First-principles data

| formula | symmetry | system | functional | remark | result |
|---|---|---|---|---|---|
| diamond cubic Si | Fd3̄m, no. 227 | Se-vacancy complex (VSi–SeSi), spin-polarized, total moment 1 μB at charge state +1 and 2 μB at charge state 0 | HSE06 | the spin is unsure; such energies were too low in their lab check | vertical emission energy if radiative (electron capture at charge +1) 0.32 eV; vertical photoionization energy (electron release from charge 0) 0.80 eV; vertical emission energy if radiative (hole capture at charge 0) 0.34 eV; vertical photoionization energy (hole release from charge +1) 0.82 eV |
| monoclinic HfO₂ | - | vacancy on the Hf sublattice (VHf), N↑ − N↓ equivalent to 1 μB at q = -1 and 0 μB at q = -2, higher-lying local minimum at q = -1 | HSE06 | one charge is never the lowest (negative U); such energies were too low in their lab check | vertical emission energy if radiative (electron capture at charge -1) 2.07 eV; vertical photoionization energy (electron release from charge -2) 5.21 eV |
| β-Si₃N₄ | P6₃/m, no. 176 | Au in an interstitial position (Auᵢ), spin-polarized, total moment 1 μB at charge state 0 and 0 μB at charge state -1 | HISS | such values missed their lab check | vertical emission energy if radiative (electron capture at charge 0) 1.55 eV; vertical photoionization energy (electron release from charge -1) 3.35 eV; vertical emission energy if radiative (hole capture at charge -1) 3.28 eV; vertical photoionization energy (hole release from charge 0) 5.07 eV |
| monoclinic Ga₂O₃ | - | substitutional C impurity at the O site (CO), 3-fold Ga-coordinated O site, mean distance 1.91 Å, total magnetic moment 0 μB for q = +2 and 1 μB for q = +1, metastable configuration for q = +1 | HSE06 | one charge is never the lowest (negative U); the host also self-traps holes; such energies were too low in their lab check | vertical emission energy if radiative (hole capture at charge +1) 1.41 eV; vertical photoionization energy (hole release from charge +2) 4.09 eV |
| α-quartz SiO2 | P3221 | B on Si's site, net spin 2 μB at charge +1 and 1 μB at charge 0, in a metastable form at charge 0 | HSE06 | the same atoms are lower as another defect; such energies were too low in their lab check | vertical emission energy if radiative (electron capture at charge +1) 6.14 eV; vertical photoionization energy (hole release from charge +1) 1.68 eV |
| C | Fd3̄m, no. 227 | F on a lattice site (FC), spin-polarized, total moment 0 μB at charge state +1 and 1 μB at charge state 0 | DD-r2SCAN | such values missed their lab check | vertical emission energy if radiative (electron capture at charge +1) 4.07 eV; vertical photoionization energy (electron release from charge 0) 4.59 eV; vertical emission energy if radiative (hole capture at charge 0) 0.99 eV; vertical photoionization energy (hole release from charge +1) 1.52 eV |
| diamond-cubic Ge | Fd3̄m, no. 227 | single vacancy (VGe), spin-polarized, total moment 2 μB at charge state -2 and 1 μB at charge state -3 | r²SCAN | the spin is unsure; one charge would lose its carrier to a band; depends on the cell's size; such energies were too low in their lab check | vertical emission energy if radiative (hole capture at charge -3) 0.45 eV |
| 4H-SiC | P63mc | B on Si's site next to a vacancy of C, on the hexagonal site of C and the quasi-cubic site of Si, net spin 0 μB at charge +1 and 1 μB at charge 0, in a metastable form at charge +1 | HISS | such values missed their lab check | vertical emission energy if radiative (electron capture at charge +1) 0.74 eV; vertical photoionization energy (electron release from charge 0) 1.81 eV; vertical emission energy if radiative (hole capture at charge 0) 1.87 eV; vertical photoionization energy (hole release from charge +1) 2.94 eV |